Calculated properties

InB4Sb5 (Cm), neutral Sb vacancy (next to 3 B), 30-atom cell, from the pure elements | PBEsol | formation energy 0.3 eV
Ag2Mo2O7 (P-1), Mg substituting for Ag (5-fold site), 1 in 8 | r2SCAN | lattice constant a 6.011 Å | lattice constant b 7.591 Å | lattice constant c 7.512 Å | mean distance from the doped site to its 5 nearest neighbours 2.077 Å | change in volume per atom 0.144 %
tetragonal Cd<sub>4</sub>MnS<sub>4</sub>Se (I-4), substitutional P impurity at the S site, 8.33% P | PBEsol+DMFT | largest lasting moment of a d shell in the paramagnet 4.779 μB | largest instantaneous moment of a d shell 4.802 μB
Heusler MnCo<sub>2</sub>Sn | r²SCAN-L | density of states within about 0.4 eV of the Fermi level 0.405 states/eV per atom | spin polarisation near the Fermi level 54.19 % | largest spin moment on one atom 3.253 μB [experimental value: ordered moment 3.6 μB (L2_1, for Mn)]
Cs2UI6 (Fm-3m) | PET-OMat-S (machine-learned potential) | Poisson's ratio (Hill average) 0.248 | longitudinal speed of sound in a polycrystal 1.670 km/s | transverse speed of sound in a polycrystal 0.967 km/s | elastic Debye temperature 86.23 K
TaNi2Al5 (I4/mmm), (100) surface, 9.8 Å film | LDA (remark: doubtful: it includes the strain energy of another functional's geometry) | surface energy 2.1 J/m²
Y4PdNi (C2/c) | PBEsol | density of states within about 0.4 eV of the Fermi level 1.193 states/eV per atom
tetragonal K<sub>2</sub>Na<sub>2</sub>SeTe (P4mm), substitutional Rb impurity at the Na site, 1 in 8 | DD-RSH-CAM+SOC | calculated widest gap near the Fermi level 3.272 eV | calculated gap between filled and empty levels 3.272 eV
SnGeC4Si2 (I-4) | PBEsol | shear modulus (Hill average) 145.0 GPa | Young's modulus (Hill average) 346.7 GPa | elastic constant C11 322.9 GPa | elastic constant C12 122.3 GPa | elastic constant C13 125.2 GPa | elastic constant C33 319.0 GPa
orthorhombic CaMg<sub>5</sub>Cu<sub>2</sub> (Immm), (010)-oriented surface, 12.3 Å film | HSE12s | work function 3.4 eV
Ti3Cu (P4/mmm), neutral Ti vacancy (next to 4 Cu and 8 Ti), 32-atom cell | HSE12s (remark: doubtful: the average over energy may be far from the value at the Fermi level itself, and can even change the other way) | density of states within about 0.4 eV of the Fermi level 0.714 states/eV per atom
tetragonal SrZn<sub>3</sub>Ga (I4mm), substitutional Ge impurity at the Ga site, 1 in 5 | HSE06 | density of states within about 0.4 eV of the Fermi level 0.354 states/eV per atom
orthorhombic La<sub>3</sub>Cu<sub>4</sub>P<sub>4</sub> (Immm), neutral vacant La site (14-fold site), 33-atom cell, from the pure elements | MACE-MPA-0 (machine-learned potential) (remark: doubtful: it relaxed to a cell whose proportions differ from the given one's by over 8%) | formation energy 3.6 eV
monoclinic Zr<sub>2</sub>Cu<sub>2</sub>Ga<sub>3</sub> (P2<sub>1</sub>/m), neutral vacant Ga site (3-fold site), 28-atom cell | HSE06 | density of states within about 0.4 eV of the Fermi level 0.360 states/eV per atom
NiAu2Zn3 (P4/mmm) | PBEsol | density of states within about 0.2 eV of the Fermi level 0.348 states/eV per atom
monoclinic Mg<sub>3</sub>MoN<sub>4</sub> (C2/m), (001)-oriented surface, 12.1 Å film | HSE06 | calculated band gap 3.1 eV
tetragonal NiAl<sub>4</sub> (I4/mmm), neutral vacant Ni site, 45-atom cell, Al-rich | r²SCAN+rVV10 | formation energy 0.2 eV
tetragonal PtAuSn<sub>4</sub> (P4/mmm), (101)-oriented surface, 3.8 Å film | N12 | work function 3.9 eV
PdSnSe<sub>3</sub>, 2D form | r2SCAN (remark: doubtful: the average over energy may be far from the value at the Fermi level itself, and can even change the other way) | density of states within about 0.4 eV of the Fermi level 0.427 states/eV per atom
monoclinic dibismuth tetroxide (BiO<sub>2</sub>) (C2/c) | r2SCAN | formation energy -1.1 eV per atom
In2F3 (C2/m) | PBEsol | calculated band gap 1.0 eV
triclinic Hf<sub>2</sub>ZrTiAsS<sub>7</sub> (P1), close pair | rVV10 (remark: doubtful) | interaction energy of the pair (negative for attraction) -1.258 eV
orthorhombic CoAsO<sub>4</sub> (Pnc2), substitutional Ni impurity at the Co site, 1 in 4 | HSE06 (remark: doubtful) | calculated widest gap near the Fermi level 1.429 eV
trigonal AuSnAs (P3m1), (11-20)-oriented surface, 7.8 Å film | PBEsol | surface energy 0.7 J/m²